Calculated properties

compound, symmetry, system, method, result, experiment
Hf2S6Zr, Cm, [100] axis strained uniaxially by +1%, r2SCAN, unit-cell edge length a 18.93 Å; lattice parameter b 3.682 Å; c 5.885 Å; crystal density 5.185 g/cm³; mean distance to the closest neighbouring atom 2.526 Å; shortest S–neighbor distance in the first coordination shell 2.512 Å, -
GeBr2, P-3m1, -, r2SCAN+rVV10, unit-cell edge length a 3.989 Å; c 6.326 Å; crystal density 4.428 g/cm³; mean distance to the closest neighbouring atom 2.812 Å; mean separation ⟨d⟩ between bromine and its 3 closest neighbors 2.812 Å, -
PdIn2, Fm-3m, -, r2SCAN, unit-cell edge length a 6.395 Å; crystal density 8.535 g/cm³; mean distance to the closest neighbouring atom 2.769 Å; mean separation ⟨d⟩ between palladium and its 8 closest neighbors 2.769 Å, -
wurtzite BP, P63mc, [0001] axis strained uniaxially by -3.6%, r2SCAN, unit-cell edge length a 3.196 Å; c 5.105 Å; crystal density 3.072 g/cm³; mean distance to the closest neighbouring atom 1.926 Å; shortest B–neighbor distance in the first coordination shell 1.926 Å; longest B bond length in the first coordination shell 1.949 Å, "unstrained BP (cubic, F-43m): density = 2.97 g/cm³ (theoretical density)"
ScAl4N5, I-4m2, -, r2SCAN, unit-cell edge length a 3.154 Å; c 22.45 Å; crystal density 3.314 g/cm³; mean distance to the closest neighbouring atom 1.921 Å; shortest Sc–neighbor distance in the first coordination shell 2.069 Å; longest Sc bond length in the first coordination shell 2.069 Å, -
FGaMoO4, P4/nmm, P = 4 GPa, HSE06, unit-cell edge length a 6.714 Å; c 3.935 Å; crystal density 4.656 g/cm³; mean distance to the closest neighbouring atom 1.795 Å; shortest Mo–neighbor distance in the first coordination shell 1.744 Å; longest Mo bond length in the first coordination shell 1.744 Å, -
Hf2ZnN, P63/mmc, -, r2SCAN, unit-cell edge length a 3.221 Å; c 13.82 Å; crystal density 11.66 g/cm³; mean distance to the closest neighbouring atom 2.399 Å; shortest Zn–neighbor distance in the first coordination shell 2.896 Å; longest Zn bond length in the first coordination shell 3.221 Å, -
MgZn3Se2Te2, P3m1, at 6 GPa, HSE06, unit-cell edge length a 4.076 Å; c 13.64 Å; crystal density 5.361 g/cm³; mean distance to the closest neighbouring atom 2.478 Å; shortest Mg–neighbor distance in the first coordination shell 2.631 Å; longest Mg bond length in the first coordination shell 2.685 Å, -